Compound	Space group	Method	Result
cubic LiCa2Ag	Fm-3m	PBE	volume 27.4 Å³ per atom
Cs2GeSi	P-42m	r2SCAN	volume 52.1 Å³ per atom
orthorhombic Cs5Te2Cl	Cmcm	PBE	calculated band gap 1.33 eV
tetragonal La2Rh5Te3	P-4m2	r2SCAN	volume 21.1 Å³ per atom
monoclinic TbPt3Ge4	C2/m	r2SCAN	density 11.97 g/cm³; states at Fermi level 0.322 per eV per atom
rhombohedral Ti2Rh4Sn3	R-3m	r2SCAN	largest atomic moment 0.49 μB; magnetisation 0.14 T; size of the spin polarisation at Fermi level 53 %; lead of parallel spins over the best other order 3 meV per magnetic atom
monoclinic TlLaOSe	P2_1/m	r2SCAN	magnetic moment 0.00 μB per atom
tetragonal Li5Hg2As3Se12	I-4	r2SCAN	electronic permittivity by r2SCAN 6.83